DFT results

We ran HSE on MgCd₄SSe₄ [Imm2] and found that its theoretical VBM–CBM gap is 1.87 eV.

We ran rev-vdW-DF2 on Ir2PbGe [P-6m2] and found that its theoretical VBM–CBM gap is 0.00 eV.

When AgSe [C2/m] is calculated with AM05, the theoretical VBM–CBM gap is 0.00 eV.

We ran GGA-PBEsol on Sn6STe5 [P-3m1] (-1.5% biaxial strain in the (10-10) plane) and found that its theoretical VBM–CBM gap is 0.00 eV.

When ZnHgSeTe [P3m1] (+3% (001) biaxial strain, out-of-plane dimension fixed) is calculated with HSE, the theoretical VBM–CBM gap is 0.15 eV.

When Zr₃Te [Pm-3m] is calculated with HISS, the theoretical VBM–CBM gap is 0.00 eV.

We ran TPSSh on RbScO₂ [P6₃/mmc] (at 4.5 gigapascals) and found that its theoretical VBM–CBM gap is 4.56 eV.

We ran HSE on As₄SiS₈ [F-43m] (at 1 gigapascals) and found that its theoretical VBM–CBM gap is 1.61 eV.

We ran GGA-PBEsol on CsPN₂ [Fd-3m] and found that its theoretical VBM–CBM gap is 2.72 eV.

We ran CAM-B3LYP on Cd2ZnS2Te [P3m1] and found that its theoretical VBM–CBM gap is 3.05 eV.

We ran r²SCAN+rVV10 on Cu₂SnCl₆ [R3] and found that its theoretical VBM–CBM gap is 0.98 eV.

When Zr₃IrGa₅ [P-62m] is calculated with LDA, the theoretical VBM–CBM gap is 0.00 eV.